DFT results

## amorphous oxide of In and Zn in the atomic ratio 1:5, Zn atom (bonded to 4 O; 3.83 Å from the defect) at interstitial H (charge -1; as a hydroxyl; nearest metals Zn at 2.3 Å, Zn at 2.3 Å, Zn at 2.6 Å, In at 2.6 Å and In at 2.6 Å)
LAK on r2SCAN geometries results
remark: such values missed their lab check; a learned potential made the glass; metals trap two of the electrons, and in HSE06 such forms are almost never as stable as charge +1
quadrupole coupling C_Q of ⁶⁷Zn: -14.6 MHz